- Ti(NMe2)4 adsorbed on bare amorphous InGaZnO4, molecular adsorbate, areal density 0.86 nm⁻²: HSE06-D3//r2SCAN+rVV10 (remark: not checked against measurements; one small patch, and a learned potential made the glass; at best metastable, as a reacted form is lower in r2SCAN+rVV10) adsorption energy (negative if bound) -3.37 eV
- HfO2/SiO2 on Si0.75Ge0.25(001) strained to Si, Si atom (bonded to 1 H at 1.65 Å, 2 Si at 2.33 to 2.34 Å and 2 Ge at 2.37 to 2.56 Å; bonded to the added H; 7.5 Å into the Si0.75Ge0.25 from the Si0.75Ge0.25/SiO2 interface at the channel's upper face) at interstitial H (charge -1; 7.5 Å into the Si0.75Ge0.25 from the Si0.75Ge0.25/SiO2 interface at the channel's lower face) in a stack: PBEsol ΔSCF on HSE06 geometries (remark: atoms' shifts narrowly missed their lab check; one small model of the interface; the alloy is an ordered stand-in; the frozen core made Si's shifts 12% too large in test molecules) ΔBE(Si 2p) vs. the interior average of defect-free Si0.75Ge0.25 -0.40 eV, Si 2p initial-state shift with respect to the average binding energy in the interior of the Si0.75Ge0.25 without the defect -0.41 eV, core-hole relaxation part of the Si 2p chemical shift with respect to the mean line inside the defect-free Si0.75Ge0.25 0.01 eV
- Si–H bond scission by F⁻(aq) in the silicon model cluster Si(SiH3)F2–H, 1 M etchant, 3 more waters treated explicitly, associative channel: DLPNO-CCSD(T)/CBS//B3LYP-D4 plus ωB97M-V/SMD solvation (remark: this method missed its lab check) Gibbs free energy barrier at 25 °C (largest rise from the reactants or any preceding minimum, including off-path minima) 100.0 kJ/mol, log10 of the per-bond transition state theory rate in s⁻¹ at 25 °C in 1 M etchant -4.7
- gaseous nitrous oxide (N2O), N atom (bonded to N), isolated molecule: r2SCAN+rVV10 d_N-N 1.13 angstrom